First-principles data

Within HSE06+D3(BJ)//r2SCAN+rVV10, 2-atom titanium nucleus on α-cristobalite SiO₂(101) bearing 4.9 single (non-geminal) silanols per nm² (no chemical reaction with the support) (remark: the same calculation in r2SCAN+rVV10 missed its lab check; may include a change of the surface itself; an atom lies within the surface; rests on an intact structure that is metastable against reacting with the surface; the flat form isn't level) is found to have an energy of the heaped or upright form less the flat-lying form of 1.65 eV.
a 4-atom Rh cluster on TiN(111), with a full layer of NH in the places of the next N (unreacted with the surface) was studied in PBEsol (remark: the same calculation in r2SCAN+rVV10 missed its lab check; rests on an intact structure that is metastable against reacting with the surface; an idealized termination; the flat form isn't level), where its energy of the heaped or upright form less the flat-lying form equals -0.79 eV.
Within HSE06+D3(BJ)//r2SCAN+rVV10, a 6-atom Ir cluster on a free monolayer of MoS2, with one top S in 16 missing (unreacted with the surface) (remark: the same calculation in r2SCAN+rVV10 missed its lab check; the flat form isn't level) is found to have an energy of the heaped or upright form less the flat-lying form of -1.11 eV.
Within PBEsol, 5-atom In cluster on H-passivated Si(111) with one H per surface Si atom (no chemical reaction with the support) (remark: the same calculation in r2SCAN+rVV10 missed its lab check; a larger cell may hold a lower, longer shape; rests on an intact structure that is metastable against reacting with the surface; the flat form may be barely stable, or a saddle) is found to have an energy of the heaped or upright form less the flat-lying form of -0.32 eV.